Simulation summary

With vdW-DF-cx, we obtain for spinel CuRh$_2$S$_4$ (space group #227) a total magnetic moment per atom of 0.00 μB per atom.
Calculations on A15 SnV$_3$ with r2SCAN0 (remark: in its own antiferromagnetic order) yield a total magnetic moment per atom of 0.00 μB per atom.